Computed values

When SrRuVO6 in P3 (at 600 K) is calculated with r²SCAN, the lattice thermal conductivity within one 100 nm grain (a) is 2.5 W/(m K), the lattice thermal conductivity within one 100 nm grain (b) is 2.5 W/(m K) and the lattice thermal conductivity within one 100 nm grain (c) is 1.4 W/(m K).
When AgCa in Cmcm is calculated with r²SCAN, the plasma energy is 5.1 eV, the root mean square Fermi speed is 0.62 ×10⁶ m/s, the states of both spins at Fermi level is 0.68 per eV per atom, the electron phonon coupling lambda is 0.27, the transport electron phonon coupling is 0.25 and the phonon energy below which half of the transport coupling lies is 9.1 meV.
When BaSiP2O8 in C2/m is calculated with r²SCAN, the rms displacement along one axis at 0 K (Ba) is 0.038 Å, the rms displacement along one axis at 0 K (Si) is 0.040 Å, the rms displacement along one axis at 0 K (P) is 0.037 Å and the rms displacement along one axis at 0 K (O) is 0.055 Å.
We ran HSE06+SOC on negative charge carriers (e⁻) in GeAsTe3 in P-31m and found that its Seebeck coefficient at 300 K (doping 1e+18 per cm³) is -224 μV/K, its Seebeck coefficient at 300 K (doping 1e+19 per cm³) is -115 μV/K and its Seebeck coefficient at 300 K (doping 1e+20 per cm³) is -60 μV/K.
We ran r2SCAN+SOC on Au3NbTe2Se2 in Cmm2 (remark: The undoped crystal's own electrons and holes change the coefficient by 10 μV/K or more up to 10¹⁸ per cm³ at 900 K, and the second set's often at heavier doping and lower temperature too. Those values hang on the gap, and on giving electrons and holes the same relaxation time. r2SCAN usually makes a gap too narrow. HSE06 gives these bands a gap of 1.46 eV) and found that its undoped Seebeck coefficient (600 K) is 459 μV/K and its undoped Seebeck coefficient (900 K) is 409 μV/K.
When CuZr2Ge4 in Cmcm is calculated with r²SCAN, the highest mode slope is 3.9 cm-1/GPa, the highest mode Gruneisen parameter is 1.81, the least Gruneisen parameter of modes from 50 cm-1 is 1.34 and the bulk modulus is 121 GPa.
When hole transport in In2SiF6 in Fmmm is calculated with r2SCAN+SOC, the Seebeck coefficient at 900 K (doping 1e+18 per cm³) is 660 μV/K, the Seebeck coefficient at 900 K (doping 1e+19 per cm³) is 462 μV/K, the Seebeck coefficient at 900 K (doping 1e+20 per cm³) is 266 μV/K and the Seebeck coefficient at 900 K (doping 1e+21 per cm³) is 98 μV/K.
We ran r²SCAN on L12 LaTl3 in Pm-3m and found that its superconducting temperature at other mu star (0.10) is 1.8 K and its superconducting temperature at other mu star (0.16) is 0.79 K.